Relaxed structures from a DFT study of In on B's site at the B core of the 90° Shockley partial in BAs (F-43m)

They can include metastable forms and reference structures, such as a clean host or a free molecule. Learned potentials proposed many of the starting structures, and made any amorphous part.

The defect in the dipole's cell (As288B287In, charge +1, net moment 1 μB), relaxed in r2SCAN:
576
Lattice="16.5858 -16.6472 0.0114 18.557 16.6472 -0.0169 0 0 13.5337" pbc="T T T"
As 17.317 -14.202 0.022
B 19.226 -13.487 0.021
As 13.287 -11.446 0.018
As 19.145 -11.417 0.015
B 15.238 -10.74 0.018
B 21.06 -10.691 0.009
As 9.286 -8.674 0.02
As 15.209 -8.66 0.015
As 21.037 -8.641 0.008
B 11.266 -7.972 0.005
B 17.166 -7.967 0.013
As 17.191 -5.891 0.013
As 22.99 -5.914 0.003
B 24.936 -5.262 0.019
B 7.226 -5.192 0.019
B 13.291 -5.186 0.011
B 19.153 -5.201 0.009
As 24.969 -3.21 0.03
As 6.907 -3.123 0.029
As 13.386 -3.102 0.011
As 19.24 -3.128 0.009
B 3.187 -2.422 0.027
B 15.387 -2.419 0.01
B 21.208 -2.448 0.001
As 15.586 -0.344 0.021
B 0.971 0.358 0.03
B 17.568 0.351 0.004
As 17.796 2.422 0.008
As 29.994 2.375 0.017
As 12.061 2.536 0.017
As 6.434 2.562 0
B 25.824 3.016 0.036
B 19.784 3.116 0.006
B 31.934 3.125 0.011
B 14 3.167 0.005
As 25.849 5.136 0.018
As 14.075 5.221 0.007
As 19.887 5.19 0.006
B 27.841 5.847 0.007
B 16.019 5.898 0.005
B 21.868 5.869 0.01
As 10.25 7.978 -0.007
As 16.05 7.959 0.006
As 21.895 7.953 0.008
B 12.191 8.633 0.014
B 23.861 8.637 0.014
B 17.99 8.657 0.003
As 12.182 10.673 0.031
As 17.969 10.728 0.002
As 23.834 10.727 0.008
B 14.102 11.37 -0.004
B 19.906 11.432 0.003
As 19.816 13.51 0.002
B 15.934 14.177 -0.007
B 26.908 -2.585 0.109
As 2.97 -0.329 0.06
B 6.641 0.495 0.059
B 11.601 0.538 0.279
As 27.213 -0.59 0.412
B 9.935 0.583 0.966
As 29.488 -0.559 1.545
As 9.313 2.577 1.54
B 7.355 5.973 1.646
As 14.402 -14.216 1.711
B 16.327 -13.5 1.714
As 16.234 -11.429 1.709
As 22.025 -11.374 1.698
B 12.259 -10.789 1.709
B 18.169 -10.728 1.707
As 12.245 -8.681 1.706
As 18.139 -8.658 1.704
As 23.93 -8.644 1.679
B 8.294 -7.962 1.714
B 14.221 -7.976 1.71
B 20.079 -7.958 1.701
B 25.874 -8.006 1.695
As 25.875 -5.977 1.705
As 14.25 -5.884 1.712
As 20.102 -5.895 1.701
As 8.299 -5.832 1.71
B 10.338 -5.208 1.712
B 16.23 -5.197 1.708
B 22.05 -5.218 1.696
As 22.121 -3.151 1.697
As 16.322 -3.117 1.712
B 29.7 -2.585 1.697
B 24.07 -2.492 1.714
B 12.51 -2.385 1.745
B 18.304 -2.426 1.701
As 18.492 -0.353 1.691
As 24.242 -0.408 1.682
B 20.491 0.342 1.667
B 33.222 0.346 1.684
B 14.702 0.36 1.725
As 14.903 2.436 1.702
As 20.747 2.411 1.69
As 3.62 2.466 1.708
B 28.869 2.982 1.705
B 16.865 3.123 1.7
B 22.782 3.076 1.693
B 5.49 3.227 1.696
B 11.181 3.298 1.681
As 28.828 5.12 1.697
As 16.964 5.194 1.697
As 22.858 5.167 1.698
As 11.203 5.308 1.69
B 24.86 5.833 1.719
B 13.142 5.93 1.697
B 18.926 5.888 1.697
As 13.157 7.967 1.704
As 18.96 7.964 1.697
As 24.877 7.954 1.706
B 15.088 8.652 1.697
B 20.918 8.659 1.698
As 15.069 10.707 1.697
As 20.897 10.742 1.699
B 16.988 11.416 1.694
B 22.849 11.455 1.704
As 16.908 13.484 1.688
B 18.814 14.2 1.694
As 18.605 16.292 1.697
B 27.805 -5.324 1.754
As 27.799 -3.296 1.799
As 4.174 -3.1 1.75
B 6.105 -2.358 1.769
As 12.739 -0.296 1.77
B 3.94 0.388 1.767
As 26.739 2.314 1.777
As 10.546 -3.147 1.869
As 6.002 -0.245 1.859
B 26.196 0.283 1.939
As 9.844 -0.243 3.032
As 32.271 -0.386 3.344
B 23.308 0.305 3.344
B 30.231 0.308 3.317
B 8.338 3.289 3.255
As 8.323 5.31 3.316
As 17.321 -14.202 3.405
B 19.229 -13.486 3.408
As 13.282 -11.455 3.4
As 19.145 -11.421 3.399
B 15.236 -10.747 3.399
B 21.062 -10.709 3.395
As 9.283 -8.687 3.406
As 15.209 -8.667 3.399
As 21.036 -8.657 3.392
B 11.268 -7.993 3.412
B 17.166 -7.971 3.396
B 22.968 -7.979 3.377
As 11.292 -5.898 3.412
As 17.193 -5.895 3.396
As 22.976 -5.94 3.386
B 24.917 -5.319 3.39
B 13.283 -5.179 3.414
B 19.152 -5.201 3.392
B 7.306 -5.111 3.405
As 24.933 -3.3 3.396
As 30.636 -3.212 3.408
As 13.4 -3.079 3.449
As 19.239 -3.13 3.391
As 7.291 -2.976 3.393
B 3.153 -2.43 3.422
B 15.399 -2.413 3.427
B 21.199 -2.445 3.386
B 9.443 -2.314 3.362
As 21.358 -0.369 3.371
As 2.952 -0.337 3.417
As 15.57 -0.336 3.441
B 0.98 0.36 3.392
B 11.79 0.395 3.433
B 17.576 0.354 3.408
As 17.803 2.425 3.392
As 23.717 2.364 3.414
As 29.962 2.383 3.378
As 12.029 2.48 3.371
As 6.456 2.568 3.389
B 13.979 3.139 3.389
B 19.794 3.116 3.385
B 31.922 3.113 3.379
As 25.843 5.127 3.436
As 14.064 5.205 3.388
As 19.894 5.194 3.387
B 27.838 5.835 3.399
B 16.012 5.888 3.388
B 21.879 5.878 3.388
B 10.248 5.965 3.374
As 10.251 7.991 3.386
As 16.045 7.951 3.388
As 21.912 7.971 3.387
B 12.194 8.633 3.4
B 17.985 8.652 3.388
B 23.888 8.673 3.393
As 12.188 10.666 3.421
As 17.964 10.723 3.387
As 23.881 10.785 3.388
B 14.099 11.379 3.396
B 19.898 11.426 3.389
As 19.798 13.501 3.392
B 15.93 14.178 3.378
B 26.828 -2.596 3.506
B 25.813 3.007 3.478
B 6.91 0.569 3.683
As 26.517 -0.593 3.811
B 8.559 0.555 4.394
As 24.231 -0.565 4.928
As 9.184 2.521 4.923
B 33.212 0.344 5.047
B 7.364 5.96 5.03
As 14.387 -14.222 5.09
B 16.318 -13.508 5.094
As 16.23 -11.436 5.092
As 22.03 -11.382 5.089
B 12.286 -10.766 5.097
B 18.165 -10.735 5.09
As 12.265 -8.68 5.094
As 18.136 -8.665 5.087
As 23.934 -8.648 5.065
B 8.29 -7.968 5.096
B 14.231 -7.972 5.093
B 20.074 -7.967 5.082
B 25.873 -7.989 5.086
As 25.875 -5.959 5.096
As 14.26 -5.887 5.095
As 20.094 -5.909 5.083
As 8.292 -5.844 5.093
B 27.808 -5.309 5.123
B 16.239 -5.198 5.091
B 22.037 -5.24 5.076
B 10.283 -5.138 5.08
As 22.093 -3.192 5.077
As 4.212 -3.119 5.089
As 16.347 -3.121 5.099
As 10.303 -3.007 5.091
B 24.03 -2.579 5.073
B 29.657 -2.509 5.087
B 6.154 -2.367 5.086
B 12.365 -2.351 5.129
B 18.322 -2.425 5.089
As 18.506 -0.35 5.092
As 29.476 -0.415 5.056
B 20.483 0.349 5.071
B 3.833 0.375 5.117
B 14.587 0.371 5.142
As 14.889 2.439 5.089
As 20.735 2.419 5.083
As 3.627 2.464 5.086
B 16.862 3.121 5.081
B 22.752 3.098 5.084
B 28.95 3.084 5.097
B 5.511 3.22 5.087
B 11.125 3.174 5.056
As 11.174 5.234 5.061
As 16.964 5.195 5.08
As 22.848 5.182 5.085
As 28.878 5.171 5.087
B 13.119 5.897 5.08
B 18.927 5.886 5.079
B 24.846 5.858 5.103
As 13.145 7.946 5.087
As 18.963 7.962 5.079
As 24.872 7.966 5.089
B 15.082 8.634 5.079
B 20.921 8.656 5.08
As 15.069 10.689 5.079
As 20.9 10.738 5.077
B 16.986 11.414 5.077
B 22.851 11.445 5.079
As 16.909 13.486 5.075
B 18.816 14.199 5.079
As 18.618 16.291 5.06
As 27.797 -3.277 5.159
As 5.787 -0.283 5.166
As 12.505 -0.261 5.236
As 26.984 2.346 5.166
B 27.528 0.305 5.328
As 8.669 -0.267 6.404
B 9.139 -2.331 6.676
As 21.44 -0.377 6.728
As 32.347 -0.379 6.748
B 23.489 0.306 6.7
B 30.408 0.303 6.717
As 23.756 2.374 6.746
B 8.338 3.259 6.653
As 8.318 5.287 6.713
B 10.246 5.945 6.75
As 17.319 -14.205 6.787
B 19.23 -13.492 6.785
As 13.29 -11.456 6.786
As 19.147 -11.421 6.78
B 15.239 -10.745 6.786
B 21.062 -10.696 6.772
As 9.284 -8.679 6.788
As 15.213 -8.666 6.782
As 21.039 -8.644 6.773
B 11.263 -7.975 6.774
B 17.169 -7.97 6.78
B 22.976 -7.96 6.758
As 11.283 -5.865 6.759
As 17.197 -5.895 6.78
As 22.991 -5.914 6.769
B 24.936 -5.261 6.786
B 7.256 -5.168 6.783
B 13.279 -5.18 6.778
B 19.158 -5.201 6.776
As 24.969 -3.21 6.797
As 30.634 -3.229 6.763
As 7.188 -3.075 6.777
As 13.37 -3.091 6.778
As 19.253 -3.128 6.776
B 3.206 -2.426 6.793
B 15.384 -2.415 6.777
B 21.216 -2.448 6.767
As 2.975 -0.336 6.827
As 15.585 -0.34 6.787
B 0.974 0.355 6.796
B 6.733 0.4 6.835
B 17.569 0.353 6.77
As 17.798 2.424 6.775
As 29.993 2.373 6.784
As 6.482 2.495 6.767
As 12.065 2.552 6.786
B 25.824 3.015 6.803
B 19.786 3.119 6.772
B 31.935 3.119 6.778
B 14.002 3.176 6.773
As 25.849 5.134 6.785
As 14.076 5.225 6.774
As 19.89 5.194 6.773
B 27.84 5.844 6.775
B 16.02 5.901 6.772
B 21.873 5.876 6.777
As 10.25 7.975 6.759
As 16.051 7.961 6.773
As 21.904 7.963 6.775
B 12.189 8.634 6.781
B 17.991 8.658 6.77
B 23.874 8.657 6.78
As 12.181 10.672 6.798
As 17.971 10.729 6.769
As 23.856 10.754 6.774
B 14.1 11.37 6.763
B 19.908 11.432 6.77
As 19.827 13.509 6.769
B 15.928 14.177 6.76
B 26.908 -2.585 6.876
B 11.608 0.569 7.056
As 27.213 -0.59 7.179
B 9.952 0.566 7.747
As 10.314 -3.002 8.323
As 29.487 -0.559 8.312
As 9.322 2.548 8.283
As 23.93 -8.643 8.442
B 10.289 -5.13 8.419
B 12.416 -2.353 8.445
As 24.242 -0.408 8.449
B 20.494 0.343 8.433
B 33.221 0.344 8.45
B 5.499 3.211 8.44
B 11.176 3.305 8.447
B 7.354 5.975 8.4
As 14.402 -14.219 8.477
B 16.327 -13.502 8.478
As 16.235 -11.431 8.475
As 22.03 -11.385 8.452
B 12.261 -10.796 8.472
B 18.169 -10.729 8.471
As 12.248 -8.691 8.462
As 18.141 -8.66 8.469
B 8.292 -7.962 8.48
B 14.222 -7.979 8.471
B 20.08 -7.958 8.465
B 25.874 -8.005 8.46
As 25.875 -5.976 8.471
As 14.251 -5.886 8.469
As 20.104 -5.896 8.466
As 8.293 -5.835 8.469
B 27.804 -5.323 8.521
B 16.233 -5.198 8.469
B 22.052 -5.217 8.463
As 22.124 -3.151 8.465
As 4.233 -3.099 8.488
As 16.338 -3.117 8.463
B 29.698 -2.585 8.464
B 24.073 -2.492 8.482
B 6.195 -2.359 8.505
B 18.315 -2.426 8.46
As 18.495 -0.352 8.455
As 12.739 -0.281 8.527
B 3.945 0.381 8.527
B 14.705 0.366 8.489
As 26.739 2.314 8.544
As 14.904 2.44 8.467
As 20.749 2.412 8.456
As 3.626 2.461 8.467
B 28.868 2.981 8.472
B 16.867 3.126 8.467
B 22.783 3.077 8.459
As 28.828 5.118 8.464
As 16.966 5.197 8.464
As 22.859 5.168 8.464
As 11.203 5.309 8.456
B 24.86 5.835 8.486
B 13.141 5.933 8.463
B 18.928 5.891 8.464
As 13.158 7.969 8.471
As 18.964 7.967 8.463
As 24.878 7.957 8.472
B 15.088 8.653 8.464
B 20.922 8.663 8.464
As 15.069 10.708 8.464
As 20.905 10.747 8.463
B 16.987 11.416 8.459
B 22.859 11.459 8.466
As 16.906 13.483 8.451
B 18.811 14.199 8.453
As 18.603 16.29 8.46
As 27.798 -3.296 8.566
As 6.011 -0.258 8.618
B 26.196 0.283 8.706
As 9.853 -0.223 9.783
B 9.436 -2.3 10.008
B 8.325 3.301 9.985
B 21.061 -10.707 10.15
B 11.266 -7.983 10.142
B 22.968 -7.979 10.141
As 11.287 -5.88 10.117
As 13.402 -3.074 10.139
B 15.401 -2.412 10.149
As 21.358 -0.369 10.138
As 32.271 -0.386 10.11
B 23.309 0.305 10.111
B 30.231 0.308 10.084
As 29.962 2.383 10.145
As 12.03 2.483 10.133
As 6.44 2.587 10.146
B 31.922 3.113 10.145
As 8.321 5.321 10.073
B 10.248 5.969 10.14
B 19.899 11.427 10.15
As 19.801 13.501 10.139
B 15.931 14.178 10.143
As 17.32 -14.202 10.168
B 19.227 -13.484 10.165
As 13.282 -11.454 10.165
As 19.144 -11.42 10.161
B 15.236 -10.747 10.164
As 9.284 -8.683 10.167
As 15.21 -8.666 10.162
As 21.035 -8.656 10.153
B 17.167 -7.971 10.16
As 17.194 -5.895 10.159
As 22.977 -5.94 10.153
B 24.918 -5.319 10.158
B 13.282 -5.173 10.157
B 19.153 -5.201 10.157
B 7.307 -5.105 10.169
As 24.933 -3.3 10.165
As 30.636 -3.212 10.175
As 19.239 -3.13 10.155
As 7.296 -2.968 10.175
B 3.157 -2.429 10.154
B 21.199 -2.445 10.152
As 2.946 -0.336 10.171
As 15.575 -0.337 10.198
B 0.976 0.36 10.153
B 11.797 0.4 10.202
B 17.579 0.354 10.172
As 17.804 2.425 10.157
As 23.717 2.364 10.181
B 25.814 3.008 10.245
B 13.98 3.141 10.156
B 19.795 3.117 10.152
As 25.843 5.128 10.202
As 14.065 5.207 10.154
As 19.895 5.195 10.153
B 27.839 5.837 10.165
B 16.013 5.889 10.154
B 21.88 5.879 10.154
As 10.251 7.994 10.152
As 16.045 7.952 10.154
As 21.913 7.972 10.154
B 12.194 8.635 10.167
B 17.986 8.652 10.154
B 23.889 8.675 10.16
As 12.188 10.667 10.188
As 17.965 10.723 10.151
As 23.883 10.788 10.154
B 14.1 11.38 10.163
B 26.829 -2.596 10.274
B 6.879 0.592 10.415
As 26.517 -0.593 10.578
B 8.529 0.627 11.077
As 10.517 -3.1 11.573
As 24.23 -0.565 11.696
As 9.184 2.593 11.67
As 22.02 -11.364 11.849
As 12.261 -8.664 11.847
As 23.934 -8.645 11.831
B 20.074 -7.967 11.847
As 14.257 -5.881 11.849
As 20.092 -5.909 11.849
B 10.321 -5.178 11.803
B 22.036 -5.241 11.844
As 22.09 -3.192 11.845
As 4.163 -3.116 11.831
As 16.333 -3.12 11.85
B 24.028 -2.579 11.841
B 6.075 -2.353 11.832
B 12.462 -2.368 11.83
B 18.313 -2.425 11.849
As 29.477 -0.414 11.823
B 20.481 0.348 11.838
B 33.212 0.345 11.813
As 20.735 2.418 11.849
As 3.613 2.474 11.847
B 16.863 3.12 11.848
B 5.49 3.248 11.841
B 11.133 3.183 11.819
As 11.178 5.243 11.828
As 16.963 5.194 11.847
B 13.123 5.899 11.846
B 18.927 5.885 11.846
B 7.361 5.962 11.793
As 18.961 7.961 11.845
B 15.084 8.635 11.846
B 20.918 8.653 11.846
As 15.071 10.69 11.845
As 20.895 10.736 11.842
B 16.987 11.414 11.842
B 22.844 11.444 11.841
As 16.912 13.487 11.837
B 18.822 14.201 11.837
As 18.618 16.293 11.825
As 14.387 -14.22 11.856
B 16.318 -13.506 11.86
As 16.229 -11.434 11.858
B 12.283 -10.756 11.858
B 18.165 -10.733 11.855
As 18.134 -8.663 11.854
B 8.292 -7.961 11.862
B 14.23 -7.967 11.853
B 25.873 -7.989 11.853
As 25.875 -5.958 11.863
As 8.297 -5.831 11.855
B 27.809 -5.309 11.89
B 16.236 -5.196 11.851
As 27.798 -3.277 11.927
B 29.659 -2.509 11.854
As 18.504 -0.351 11.857
As 5.756 -0.256 11.914
B 3.811 0.386 11.874
B 14.597 0.367 11.905
As 26.985 2.348 11.933
As 14.891 2.436 11.854
B 22.752 3.098 11.851
B 28.951 3.086 11.864
As 22.848 5.181 11.852
As 28.878 5.174 11.852
B 24.847 5.858 11.869
As 13.147 7.949 11.854
As 24.872 7.967 11.856
As 12.525 -0.275 11.986
B 27.529 0.306 12.095
As 8.541 0.072 13.096
B 8.325 3.271 13.426
B 22.976 -7.962 13.527
As 11.299 -5.867 13.525
As 30.638 -3.228 13.529
In 9.246 -2.267 13.509
As 21.437 -0.378 13.495
As 32.35 -0.378 13.516
B 23.488 0.306 13.467
B 30.409 0.304 13.484
As 23.756 2.374 13.513
As 8.313 5.301 13.484
B 10.248 5.944 13.518
